First-principles data

Compound, Case, Method, Average P 2p3/2 core-electron binding energy (CEBE) in the core-hole approach [eV], Maximum P 2p3/2 BE difference between sites [eV]
indium monophosphide, element: P, "r²SCAN, with a core hole", 127.63, 0.00